DFT results

We ran vdW-DF-cx on a (010)-oriented film of Ni1 Pd1 Sn1 (about 9 Å thick (on the ordered crystal's own axes)) and found that its density of states within about 0.2 eV of the Fermi energy is 0.598 states/eV per atom.

We ran DFT (LDA) on the Ba1 Ca1 (101) surface in P4/nmm (8.3 Å film) and found that its density of states within about 0.2 eV of the Fermi energy is 1.206 states/eV per atom.

We ran r²SCAN+rVV10 on VNi5 in Cmmm and found that its density of states within about 0.2 eV of the Fermi energy is 1.063 states/eV per atom.

We ran MS-B86bl on the Ca2 Ga3 Ru1 (10$\bar{1}$0) surface in P6$_{3}$/mmc (4.7 Å film) and found that its density of states within about 0.2 eV of the Fermi energy is 0.731 states/eV per atom.

We ran DFT-r2SCAN on the As1 Hf4 Ir1 (101) surface in P4/mcc (4.2 Å film) and found that its density of states within about 0.2 eV of the Fermi energy is 0.870 states/eV per atom.

When the (110) surface of Hf3Zr2CN4 in I4/mmm (9.1 Å film) is calculated with DFT-HSE06, the density of states within about 0.2 eV of the Fermi energy is 0.254 states/eV per atom.

When the Co2 Hf1 Sc1 (110) surface in P4/mmm (4.4 Å film) is calculated with PBEsol+SOC, the density of states within about 0.2 eV of the Fermi energy is 1.008 states/eV per atom and the maximum atom-resolved spin moment is 0.024 μ_B.

We ran DFT-PBEsol on the (110) surface of TaPd2Zn in P4/mmm (4.0 Å film) and found that its density of states within about 0.2 eV of the Fermi energy is 0.798 states/eV per atom.

We ran DFT-HSE06 on a (110)-oriented film of Ir1 Sc1 Y1 Zn1 (about 10 Å thick, with Zr for the outermost Sc) and found that its density of states within about 0.2 eV of the Fermi energy is 0.582 states/eV per atom.

When a (110)-oriented film of Ag1 Cu1 La2 (about 8 Å thick, with Au for the outermost Ag) is calculated with optB88-vdW (remark: doubtful), the density of states within about 0.2 eV of the Fermi energy is 1.123 states/eV per atom.

When a (0001)-oriented film of Ca2 Mg4 Zn1 (about 15 Å thick (on the ordered crystal's own axes)) is calculated with DFT-PBEsol, the density of states within about 0.2 eV of the Fermi energy is 0.727 states/eV per atom.

We ran rev-vdW-DF2 on the La1 Rh1 Si2 (001) surface in Cmcm (8.4 Å film) and found that its density of states within about 0.2 eV of the Fermi energy is 0.591 states/eV per atom.

When the C4 Ti2 V3 (001) surface in C2/m (19.0 Å film) is calculated with HISS, the density of states within about 0.2 eV of the Fermi energy is 0.323 states/eV per atom.

When the Co1 Hf2 N2 (001) surface in I4/mmm (17.4 Å film) is calculated with DFT-HSE06, the density of states within about 0.2 eV of the Fermi energy is 0.217 states/eV per atom.

We ran HSE12 on the Bi1 N2 Sn1 Ti4 (11$\bar{2}$0) surface in P$\bar{6}$m2 (6.4 Å film) and found that its density of states within about 0.2 eV of the Fermi energy is 0.391 states/eV per atom.

We ran DFT-PBEsol on the (110) surface of MnCoPtAl in F-43m (8.4 Å film) and found that its density of states within about 0.2 eV of the Fermi energy is 0.615 states/eV per atom and its maximum atom-resolved spin moment is 3.636 μ_B.